Relaxed structures from a DFT study of an N vacancy near the interface of Si3N4 on GaN(1-100)

They can include metastable forms and reference structures, such as a clean host or a free molecule. Learned potentials proposed many of the starting structures, and made any amorphous part.

A periodic cell (Ga160H36N299Si100, net moment 1 μB), relaxed in HSE06:
595
Lattice="12.7344 10.3688 0 -12.7344 10.3688 0 -0.7444 -0.0573 24.4299" pbc="T T T"
Ga -8.038 12.771 0.419
Ga -1.791 2.438 0.528
N 4.586 4.436 0.48
Ga -1.794 12.804 0.529
Ga 4.686 12.783 0.456
Ga -4.949 12.961 0.45
Ga 7.787 12.958 0.456
N 4.562 14.833 0.532
Ga 1.457 2.508 0.635
N -11.312 9.596 0.606
N 1.44 9.58 0.627
N -5.036 4.605 0.706
N 1.277 4.553 0.672
N -1.885 9.687 0.693
N 10.844 9.69 0.69
Ga 1.466 12.89 0.663
N 1.292 14.939 0.704
N -5.053 14.976 0.703
N -1.893 4.457 0.761
N -7.986 9.674 0.844
N -1.911 14.825 0.757
Ga 1.301 7.649 0.932
Ga -8.174 7.739 0.927
Ga -1.889 7.722 0.931
Ga 4.54 7.716 0.947
N 4.729 9.665 0.862
Ga 1.276 18.047 0.906
Ga -1.901 18.093 0.929
Ga -5.015 7.709 0.963
Ga 7.709 7.709 0.965
N -4.961 9.649 0.978
N 7.767 9.648 0.982
Ga -0.186 10.325 1.52
Ga 12.542 10.334 1.516
N -9.632 12.255 1.535
N -3.397 12.318 1.542
N 9.341 12.318 1.544
N -0.189 1.919 1.556
Ga 2.969 4.995 1.567
Ga -9.698 10.31 1.615
Ga 3.033 10.335 1.64
N -0.191 12.282 1.556
N 3.096 12.294 1.602
N -6.482 12.358 1.574
N 6.254 12.352 1.582
Ga 2.954 15.5 1.578
Ga -3.445 5.138 1.742
Ga -0.269 5.142 1.707
Ga 6.082 5.12 1.689
Ga -3.376 10.379 1.734
Ga 9.354 10.379 1.734
Ga -3.465 15.508 1.74
Ga -0.295 15.513 1.696
Ga 6.11 15.494 1.689
N 2.915 17.452 1.749
N 2.919 6.988 1.797
N -6.626 7.061 1.84
N 6.103 7.055 1.842
Ga -6.511 10.422 1.788
Ga 6.216 10.414 1.794
N -0.321 17.473 1.849
N -3.445 7.077 1.879
N -0.313 7.099 1.855
N -3.454 17.446 1.878
Ga 3.036 2.644 3.334
Ga -0.189 2.563 3.434
N -0.211 9.725 3.425
Ga -3.407 12.93 3.443
Ga -0.217 12.909 3.435
Ga 3.023 12.928 3.448
Ga 9.351 12.93 3.445
Ga -6.574 12.957 3.448
N 2.971 14.883 3.443
N -0.198 20.101 3.422
N -0.16 4.517 3.54
N -9.757 9.7 3.459
N 2.976 9.696 3.474
Ga 6.185 12.939 3.457
N -6.697 14.897 3.529
N -0.253 14.863 3.515
N 6.136 14.879 3.513
N -3.402 4.502 3.553
Ga 2.936 7.732 3.585
Ga 6.126 7.749 3.623
Ga -6.607 7.758 3.619
Ga -3.421 7.755 3.648
Ga -0.259 7.766 3.624
Ga 9.309 7.754 3.648
N -6.577 9.727 3.585
N -3.383 9.72 3.554
N 6.168 9.715 3.59
N 9.36 9.72 3.554
N -3.46 14.871 3.551
Ga -0.255 18.137 3.619
Ga 2.938 18.104 3.565
N 1.442 1.983 4.343
N -1.779 1.941 4.388
Ga 1.375 10.348 4.384
Ga 4.552 10.348 4.444
Ga -11.341 10.376 4.365
Ga -8.197 10.374 4.426
Ga -1.776 10.354 4.424
Ga 10.97 10.357 4.42
N -8.178 12.342 4.386
N -4.991 12.315 4.406
N -1.807 12.303 4.391
N 1.398 12.303 4.37
N 4.593 12.301 4.412
N 7.769 12.307 4.411
Ga 1.367 15.511 4.403
Ga 4.539 15.526 4.429
Ga -5.005 5.158 4.461
Ga -1.788 5.15 4.468
Ga 1.464 5.181 4.499
Ga 4.412 5.174 4.496
N -8.211 7.112 4.491
N -5.022 7.11 4.526
N -1.831 7.105 4.538
N 1.344 7.136 4.506
N 4.523 7.128 4.511
N 7.708 7.109 4.53
Ga -4.979 10.364 4.467
Ga 7.765 10.357 4.47
Ga -5.061 15.528 4.465
Ga -1.84 15.515 4.459
N -1.833 17.472 4.53
N 1.353 17.471 4.478
Ga 1.396 2.57 6.234
N -11.357 9.72 6.214
N 1.375 9.718 6.238
Ga 1.385 12.933 6.236
Ga -1.793 2.562 6.258
N -5.01 4.521 6.292
N -1.819 4.512 6.302
N 1.369 4.515 6.326
N 4.551 4.524 6.325
Ga -1.828 7.748 6.349
Ga -8.195 7.764 6.312
Ga -5.014 7.756 6.341
Ga 1.361 7.762 6.329
Ga 4.539 7.764 6.337
Ga 7.719 7.756 6.345
N -8.193 9.725 6.256
N -4.984 9.712 6.281
N -1.784 9.707 6.264
N 4.544 9.719 6.276
N 7.753 9.711 6.286
N 10.954 9.706 6.259
Ga -8.172 12.948 6.258
Ga -4.992 12.943 6.267
Ga -1.804 12.93 6.257
Ga 4.573 12.945 6.262
Ga 7.753 12.941 6.269
N -5.019 14.89 6.294
N -1.827 14.88 6.294
N 1.379 14.887 6.253
N 4.552 14.897 6.271
Ga -1.828 18.115 6.341
Ga 1.364 18.123 6.296
N -0.191 1.924 7.182
Ga -3.422 5.148 7.226
Ga -0.229 5.145 7.226
Ga 2.962 5.162 7.244
Ga 6.142 5.168 7.241
N -6.611 7.123 7.241
N -3.429 7.102 7.247
N -0.23 7.102 7.233
N 2.948 7.118 7.238
Ga -12.926 10.339 7.183
Ga -3.384 10.345 7.173
Ga -0.198 10.343 7.193
Ga 9.356 10.344 7.172
Ga -9.785 10.355 7.174
Ga -6.589 10.361 7.16
Ga 2.951 10.359 7.184
Ga 6.151 10.362 7.168
N -9.761 12.308 7.189
N -6.585 12.315 7.203
N -3.394 12.299 7.191
N -0.201 12.297 7.187
N 2.974 12.313 7.186
N 6.159 12.317 7.209
N 9.35 12.299 7.192
Ga -3.425 15.516 7.223
Ga -0.216 15.511 7.192
Ga 2.964 15.531 7.201
Ga 6.137 15.535 7.22
N -3.428 17.47 7.246
N -0.223 17.469 7.215
N 2.949 17.488 7.217
N 6.127 7.123 7.253
Ga -0.19 2.539 9.049
Ga -3.387 2.557 9.049
Ga -9.783 7.76 9.043
N -9.775 9.716 9.006
N -6.586 9.73 8.972
N -3.391 9.686 8.983
N -0.183 9.69 9.029
N 2.96 9.72 9.016
N 6.152 9.732 8.979
N 9.346 9.685 8.983
Ga -3.391 12.926 9.048
Ga -0.193 12.91 9.049
Ga -9.753 12.956 9.039
Ga 2.981 12.96 9.034
N -0.21 14.862 9.03
N 2.983 14.908 9.049
Ga -0.241 18.098 9.041
N -0.18 20.055 9.02
N -3.442 4.506 9.066
N -0.217 4.49 9.055
N 2.983 4.536 9.081
Ga -3.451 7.73 9.08
Ga -0.246 7.733 9.056
Ga -6.604 7.773 9.074
Ga 2.951 7.763 9.06
Ga 6.133 7.776 9.084
Ga -6.575 12.965 9.064
Ga 6.163 12.967 9.066
N -6.587 14.909 9.075
N -3.441 14.875 9.064
N 6.144 14.91 9.059
Ga -3.448 18.099 9.078
N -1.848 7.053 9.946
Ga -1.802 10.295 9.911
Ga 10.937 10.293 9.908
Ga -8.169 10.404 9.869
Ga -4.981 10.355 9.871
Ga 4.567 10.408 9.875
Ga 7.758 10.356 9.874
Ga -1.823 15.467 9.949
N -1.842 17.421 9.939
N 1.351 17.466 9.946
N -1.785 1.879 9.969
N 1.418 1.911 9.994
Ga -1.83 5.098 9.961
Ga 1.373 5.137 9.978
Ga -5.027 5.159 10.044
Ga 4.579 5.18 10.029
N -8.202 7.132 9.981
N -5.043 7.111 10.038
N 1.348 7.099 9.956
N 4.535 7.133 9.991
N 7.696 7.111 10.041
Ga -11.337 10.325 9.991
Ga 1.396 10.329 9.996
N -4.975 12.318 9.994
N -1.788 12.251 9.968
N 1.417 12.284 9.992
N 7.762 12.319 9.996
N -8.18 12.363 10.009
N 4.554 12.367 10.008
Ga -5.022 15.528 10.05
Ga 1.377 15.506 9.961
Ga 4.575 15.549 10.014
N -4.977 9.687 11.637
N 7.76 9.688 11.639
N -8.12 9.781 11.641
N 4.615 9.784 11.646
N -1.789 9.591 11.691
N 10.948 9.589 11.688
Ga -1.76 2.46 11.829
Ga 1.458 2.526 11.84
N -1.837 4.402 11.762
N 1.403 4.471 11.797
Ga -1.904 7.648 11.769
Ga 1.295 7.739 11.761
Ga -8.249 7.825 11.783
Ga 4.486 7.828 11.791
Ga -1.761 12.83 11.827
Ga 1.459 12.896 11.838
N -1.832 14.772 11.753
N 1.406 14.84 11.785
Ga -1.9 18.015 11.763
Ga 1.297 18.105 11.753
N -5.078 4.551 11.907
N 4.611 4.62 11.892
Ga -5.083 7.765 11.897
Ga 7.655 7.766 11.899
N -11.3 9.694 11.853
N 1.433 9.696 11.858
Ga -8.168 13.041 11.875
Ga -4.937 12.966 11.858
Ga 4.566 13.043 11.874
Ga 7.798 12.967 11.86
N -5.074 14.919 11.91
N 4.609 14.99 11.88
Ga -6.51 10.416 12.544
Ga 6.227 10.418 12.546
N -0.304 6.965 12.64
Ga -3.377 10.148 12.62
Ga 9.361 10.147 12.621
N -6.56 12.337 12.647
N 6.174 12.339 12.648
N -0.3 17.332 12.634
Ga -0.239 4.964 12.716
N 2.855 7.103 12.707
Ga -12.962 10.248 12.747
Ga -0.23 10.25 12.749
Ga -0.235 15.332 12.71
N 2.855 17.47 12.703
N -0.097 1.853 12.753
Ga -3.406 4.96 12.794
Ga 2.943 5.168 12.769
N -3.467 6.943 12.769
Ga -9.597 10.334 12.765
Ga 3.138 10.336 12.769
N -3.353 12.108 12.788
N 9.382 12.107 12.79
N -0.097 12.223 12.752
Ga -3.401 15.33 12.791
Ga 2.944 15.536 12.763
N -3.462 17.312 12.766
N -6.734 7.372 12.934
N 6.004 7.373 12.937
Ga -6.616 5.302 13.042
Ga 6.122 5.302 13.046
N -9.701 12.298 12.981
N 3.033 12.3 12.982
H -6.567 12.513 13.652
H 6.167 12.516 13.652
N -8.888 9.164 14.135
N 3.846 9.165 14.139
H -0.764 9.875 14.14
H -0.762 20.242 14.139
Si -10.06 7.979 14.228
Si 2.673 7.982 14.232
N -3.771 9.199 14.203
N 8.965 9.198 14.204
Si -0.299 7.424 14.306
Si -0.295 17.789 14.301
N -3.437 3.881 14.374
N -0.313 4.045 14.356
N 3.17 4.348 14.418
Si -3.458 7.543 14.446
Si -7.277 8.552 14.352
Si 5.459 8.554 14.354
N -6.361 9.968 14.369
N 6.375 9.97 14.371
N -3.432 14.251 14.371
N -0.31 14.415 14.352
N 3.173 14.717 14.414
Si -3.455 17.911 14.444
Si -3.153 2.192 14.51
Si -0.106 2.385 14.46
Si -3.152 12.562 14.508
Si -0.105 12.755 14.459
N 1.06 8.448 14.618
N 1.062 18.815 14.614
Si -9.824 13.034 14.651
Si 2.909 13.036 14.652
N -1.855 7.511 14.967
N -6.715 15.368 14.992
N 6.017 15.368 14.99
N -1.851 17.877 14.963
N -1.567 1.775 15.12
N -1.567 12.145 15.119
Si -4.855 10.041 15.184
Si 7.881 10.04 15.185
N 1.4 2.147 15.396
N 0.284 6.291 15.429
N 1.4 12.518 15.398
N 0.289 16.657 15.425
H -1.562 0.856 15.542
Si 4.477 4.424 15.527
N -4.315 6.319 15.49
H -1.561 11.227 15.542
Si 4.476 14.793 15.527
N -4.312 16.688 15.487
N -4.148 11.597 15.625
N 8.586 11.596 15.627
N 2.878 7.149 15.693
N 2.88 17.518 15.691
N -7.158 7.576 15.752
N 5.576 7.576 15.752
N -8.465 13.025 15.807
N 4.265 13.027 15.813
Si -3.559 4.682 15.858
Si -0.367 4.827 15.853
H -1.799 7.273 15.949
Si -3.555 15.051 15.855
Si -0.363 15.194 15.853
H -1.794 17.64 15.945
Si -5.977 6.306 16.032
Si 6.76 6.307 16.031
Si 1.276 7.448 16.098
Si 1.278 17.816 16.095
N -1.963 4.856 16.516
N -5.039 9.043 16.542
N 7.696 9.042 16.544
H -5.408 13.888 16.463
H 7.323 13.889 16.471
N -1.96 15.222 16.515
Si -8.536 7.116 16.693
Si 4.198 7.118 16.692
H -6.013 8.791 16.676
H 6.722 8.791 16.677
N -4.481 3.556 16.884
N -10.514 10.477 16.905
N 2.22 10.481 16.906
N -4.479 13.925 16.88
N 4.266 5.375 16.985
N 4.267 15.743 16.987
Si 1.613 1.754 17.139
H 1.571 4.867 17.122
Si 1.612 12.127 17.142
H 1.573 15.237 17.125
N 0.633 4.5 17.236
N 0.635 14.869 17.239
Si -4.083 12.249 17.293
Si 8.649 12.247 17.294
Si -8.318 12.611 17.471
Si 4.414 12.614 17.477
N 0.793 8.024 17.573
H -2.83 9.779 17.595
H 9.903 9.778 17.598
N 0.79 18.39 17.569
N -6.127 6.259 17.893
N 6.612 6.258 17.888
Si -4.208 9.466 17.949
Si -11.702 9.719 17.862
Si 1.033 9.723 17.864
N -0.695 9.946 17.948
N -0.696 20.312 17.945
Si 8.525 9.465 17.952
N -7.96 10.971 18.031
N 4.775 10.975 18.035
Si -1.874 5.338 18.127
N -8.892 8.098 18.08
N 3.841 8.103 18.077
Si -9.31 9.841 18.103
Si 3.424 9.847 18.104
N -9.894 12.891 18.136
N 2.839 12.892 18.145
Si -1.874 15.705 18.127
Si 5.376 5.091 18.245
N -7.116 13.659 18.233
N 5.618 13.659 18.24
N 0.232 1.993 18.269
N -2.639 2.109 18.28
N -1.828 7.031 18.314
N -5.002 11.036 18.297
N 7.731 11.035 18.3
N 0.233 12.365 18.274
N -2.639 12.479 18.282
Si 5.373 15.459 18.252
N -1.834 17.399 18.308
Si -0.655 8.212 18.473
Si -0.659 18.578 18.466
Si -1.239 1.044 18.709
Si 0.363 3.693 18.723
Si -1.238 11.414 18.712
Si 0.366 14.064 18.729
H 2.342 6.186 18.857
H 2.342 16.549 18.851
N -3.403 5.13 18.977
N -4.276 8.074 18.96
N 8.455 8.072 18.962
Si -6.53 10.645 19.02
Si 6.204 10.645 19.026
N -3.402 15.495 18.976
N -1.166 4.212 19.239
N -10.648 9.838 19.241
N 2.087 9.848 19.243
N -1.164 14.583 19.243
Si -5.879 7.508 19.271
Si 6.851 7.506 19.273
Si -2.779 3.514 19.409
Si -3.2 6.838 19.393
Si 3.422 7.002 19.407
N -6.695 9.006 19.399
N 6.035 9.005 19.399
Si -2.776 13.883 19.412
Si -3.203 17.204 19.391
Si 3.422 17.361 19.408
N 4.776 5.864 19.7
N 4.769 16.22 19.71
Si 2.754 2.888 19.854
N 1.564 4.17 19.909
H -5.234 4.353 19.903
Si -6.942 13.14 19.902
Si 5.791 13.136 19.907
Si 2.752 13.253 19.866
N 1.562 14.536 19.923
H -5.222 14.71 19.885
N -0.147 8.369 20.08
H -7.386 8.934 20.14
H 5.343 8.933 20.139
N -0.153 18.728 20.074
N -1.688 10.826 20.366
N 11.045 10.821 20.362
Si -11.256 8.91 20.514
Si 1.483 8.925 20.521
N -6.721 11.544 20.503
N 6.015 11.541 20.512
N -8.425 13.644 20.494
N 4.31 13.633 20.502
N -5.776 14.207 20.58
N 6.949 14.209 20.593
N -9.922 7.814 20.809
N 2.819 7.829 20.809
N -3.294 2.823 20.929
H -0.681 3.358 20.944
N -3.288 13.196 20.934
N -2.764 6.883 21.012
N -5.852 7.225 20.999
N 6.882 7.229 21.002
N -10.628 12.18 20.99
N 2.108 12.18 21.009
H -0.666 13.715 20.96
N -2.765 17.251 21.01
Si 4.78 4.807 21.097
Si 4.782 15.162 21.114
H -2.061 6.171 21.223
Si -0.862 9.505 21.169
H -2.058 16.543 21.22
Si -0.866 19.867 21.163
H -5.754 6.265 21.286
H 6.956 6.268 21.294
H -9.98 11.501 21.361
H 2.762 11.507 21.38
N -0.648 2.538 21.537
Si 1.747 4.977 21.456
Si 1.748 15.337 21.475
Si -2.121 1.704 21.552
Si -2.12 12.073 21.559
N -0.643 12.899 21.561
N -12.043 9.76 21.802
N 0.694 9.771 21.813
N 3.35 5.232 21.86
Si -4.716 13.6 21.877
Si 8.018 13.597 21.882
N 3.351 15.574 21.881
Si 0.943 2.315 22.133
Si 0.948 12.677 22.159
Si -6.846 11.371 22.29
Si 5.883 11.373 22.303
N 1.154 6.38 22.35
Si -2.954 7.821 22.39
Si -5.794 8.26 22.44
Si 6.936 8.264 22.443
N 1.161 16.743 22.368
Si -2.959 18.191 22.388
H -1.178 3.903 22.46
Si 2.618 7.432 22.496
N -1.76 9.055 22.53
H -1.173 14.269 22.477
Si 2.618 17.804 22.5
N -1.763 19.422 22.527
N 1.213 3.91 22.648
N 8.511 9.028 22.649
N -4.22 9.025 22.651
N -6.988 9.58 22.662
N 5.74 9.583 22.674
N 1.21 14.274 22.671
N -7.151 15.23 22.663
N 5.58 15.213 22.688
N -4.285 4.593 22.866
N -1.289 4.844 22.853
N -5.624 12.471 22.904
N 7.111 12.469 22.911
N -4.291 14.964 22.863
N -1.286 15.21 22.871
N -10.049 9.17 23.102
N 2.687 9.167 23.104
N -2.604 11.684 23.197
N 10.134 11.686 23.193
N -8.304 11.607 23.286
N 4.428 11.609 23.314
Si 0.325 5.186 23.414
Si 4.077 5.289 23.412
Si -2.902 10.014 23.387
Si 9.831 10.017 23.384
Si -11.524 10.067 23.374
Si 1.217 10.061 23.389
Si 0.327 15.555 23.436
Si 4.074 15.654 23.434
N 0.991 1.373 23.537
Si -5.739 5.327 23.527
Si -8.547 9.906 23.521
Si 4.182 9.905 23.537
Si -5.745 15.7 23.523
Si -2.78 5.152 23.586
N -5.838 7.024 23.646
N 6.888 7.027 23.648
N 1.013 11.739 23.57
Si -2.787 15.522 23.584
N -2.842 6.814 23.736
N -8.989 6.917 23.677
N 3.727 6.911 23.689
N -2.851 17.184 23.734
H 0.026 6.801 24.091
H -0.004 17.166 24.088
H -5.764 9.845 24.423
H 6.963 9.845 24.427
